r2SCAN gives He_{i} migration in zirconium disilicide (Cmcm, orthorhombic) (2D migration within the (010) plane, highest saddle point, He with 1 Zr + 2 Si neighbours, host Si relaxed off-site) a minimum He-Zr distance of 1.91 Å, a minimum He-Si distance of 2.10 Å, a d(He–V_Si) with the vacancy at the nearest ideal Si site of 1.27 Å and a jump length of He of 1.92 Å.